Mg2Ga5 (I4/mmm): calculated and measured properties

Lattice constant c: calculated: r2SCAN meta-GGA 7.059 Å; DFT (PBEsol) 7.103 Å | lab: 7.111 Å (Mg2Ga5 type, tI28); 7.11 Å (Ga5Mg2 type)
Lattice constant a: calculated: r2SCAN meta-GGA 8.555 Å; DFT (PBEsol) 8.527 Å | lab: 8.627 Å (Mg2Ga5 type, tI28); 8.62 Å (Ga5Mg2 type)
Formation energy: calculated: DFT (PBE) -0.12 eV/atom; r2SCAN meta-GGA -0.138 eV/atom | lab: -69.3 kJ/mol, or -0.1026 eV/atom (formation enthalpy, referred to solid Mg and solid Ga)